| compound | space group | system | functional | E<sub>surf</sub> [J m-2] |
|---|---|---|---|---|
| La<sub>2</sub>LuScO<sub>6</sub> | P-6m2 | (11-20) surface, d<sub>slab</sub> = 5.6 Å | DFT-HSE06 | 1.05 |